Calculations on interstitial H in a non-crystalline In-Hf-Zn mixed oxide (In:Hf:Zn = 3:1:2 by moles of metal) (145-atom sample no. 6) with HSE06 + transition-state theory with r2SCAN prefactors (remark: a learned potential made the glass; the activation energy is too high, to judge by measurements on In-Ga-Zn oxides; corrected for the glass's own relaxation) yield an activation energy of the defect diffusion coefficient, charge +1, 100–400 °C of 1.66 eV and an Arrhenius pre-exponential of the diffusivity as log10(D_0 in cm²/s), q = +1, T = 100–400 °C of -0.9. Calculations on interstitial H in a non-crystalline In-Ga-Zn mixed oxide (In:Ga:Zn = 1:2:1 by moles of metal) (171-atom sample no. 8) with HSE06 + transition-state theory with r2SCAN prefactors (remark: a learned potential made the glass; the activation energy is too high, to judge by measurements) yield an activation energy of the defect diffusion coefficient, charge +1, 100–400 °C of 1.44 eV and an Arrhenius pre-exponential of the diffusivity as log10(D_0 in cm²/s), q = +1, T = 100–400 °C of -1.2. Calculations on interstitial H in a non-crystalline In-Ga-Mg mixed oxide (In:Ga:Mg = 1:1:1 by moles of metal) (154-atom sample no. 2) with DD-PBE0 + transition-state theory with r2SCAN prefactors (remark: a learned potential made the glass; the activation energy is too high, to judge by measurements on In-Ga-Zn oxides) yield an activation energy of the defect diffusion coefficient, charge +1, 100–400 °C of 0.94 eV and an Arrhenius pre-exponential of the diffusivity as log10(D_0 in cm²/s), q = +1, T = 100–400 °C of -2.5. Calculations on interstitial H in a non-crystalline In-Al-Zn mixed oxide (In:Al:Zn = 3:1:2 by moles of metal) (154-atom sample no. 5) with r2SCAN + transition-state theory (remark: a learned potential made the glass; the activation energy is too high, to judge by measurements on In-Ga-Zn oxides) yield an activation energy of the defect diffusion coefficient, charge +1, 100–400 °C of 1.20 eV and an Arrhenius pre-exponential of the diffusivity as log10(D_0 in cm²/s), q = +1, T = 100–400 °C of -1.9. Calculations on O-vacancy defect in an a-Ga-Zn-O film composition of Ga:Zn = 1:5 (atomic) (150-atom sample no. 6) with HSE06 (relaxed in HSE06) + transition-state theory with r2SCAN prefactors (remark: a learned potential made the glass; not checked against measurements; corrected for the glass's own relaxation) yield an activation energy of the defect diffusion coefficient, charge +2, 100–400 °C of 1.68 eV and an Arrhenius pre-exponential of the diffusivity as log10(D_0 in cm²/s), q = +2, T = 100–400 °C of 0.9. With r2SCAN + transition-state theory, we obtain for interstitial H in amorphous In-Sn-Zn oxide (In:Sn:Zn = 3:1:2) (145-atom sample no. 5) (remark: a learned potential made the glass; the activation energy is too high, to judge by measurements on In-Ga-Zn oxides) an activation energy of the defect diffusion coefficient, charge +1, 100–400 °C of 1.13 eV and an Arrhenius pre-exponential of the diffusivity as log10(D_0 in cm²/s), q = +1, T = 100–400 °C of -3.0. With DD-PBE0 + transition-state theory with r2SCAN prefactors, we obtain for interstitial H in amorphous Sn-Zn oxide (Sn:Zn = 1:1) (155-atom sample no. 6) (remark: a learned potential made the glass; the activation energy is too high, to judge by measurements on In-Ga-Zn oxides) an activation energy of the defect diffusion coefficient, charge +1, 100–400 °C of 1.14 eV and an Arrhenius pre-exponential of the diffusivity as log10(D_0 in cm²/s), q = +1, T = 100–400 °C of -1.2. Calculations on H_i defect in amorphous In-Zn oxide, cation ratio In:Zn = 1:2 (156-atom sample no. 3) with HSE06 + transition-state theory with r2SCAN prefactors (remark: a learned potential made the glass; the activation energy is too high, to judge by measurements) yield an activation energy of the defect diffusion coefficient, charge +1, 100–400 °C of 1.14 eV and an Arrhenius pre-exponential of the diffusivity as log10(D_0 in cm²/s), q = +1, T = 100–400 °C of -1.4. With HSE06 + transition-state theory with r2SCAN prefactors, we obtain for interstitial H in amorphous In-Sn-Zn oxide (In:Sn:Zn = 1:1:1) (150-atom sample no. 5) (remark: a learned potential made the glass; the activation energy is too high, to judge by measurements on In-Ga-Zn oxides) an activation energy of the defect diffusion coefficient, charge +1, 100–400 °C of 1.38 eV and an Arrhenius pre-exponential of the diffusivity as log10(D_0 in cm²/s), q = +1, T = 100–400 °C of -0.6. Calculations on interstitial H in a non-crystalline In-Ga-Zn mixed oxide (In:Ga:Zn = 4:1:1 by moles of metal) (174-atom sample no. 3) with r2SCAN + transition-state theory (remark: a learned potential made the glass; the activation energy is too high, to judge by measurements) yield an activation energy of the defect diffusion coefficient, charge +1, 100–400 °C of 1.17 eV and an Arrhenius pre-exponential of the diffusivity as log10(D_0 in cm²/s), q = +1, T = 100–400 °C of -1.9.